Calculated properties

polar o-phase (Pca21) Hf0.5Zr0.5O2 (100) film with 6 layers of metal ions and vacuum on both sides, polar axis ∥ c, Hf–Zr alternating planes, 1×2 cell, bare, 1 Mg on Hf and 1 V_O per 51 Å² cell, dopants one cation layer beneath the surface at the lower-vacuum-level face (as found before doping) / r²SCAN on r²SCAN+rVV10 geometries (remark: the same calculation in r2SCAN+rVV10 missed its lab check; the doped film is only metastable with the dopants in the middle; includes a rearrangement of a face with the dopants in the middle) / segregation energy from the film center, negative if favorable -0.564 eV per Mg